We ran r2SCAN meta-GGA on brittle cleavage parallel to the (110) crystallographic plane of Pb in Fm-3m, No. 225 (interlayer spacing 1.77 Å at the cleavage plane) and found that its surface broken bond density D_b is 34.0 per nm² and its P-wave modulus perpendicular to the plane is 63 GPa.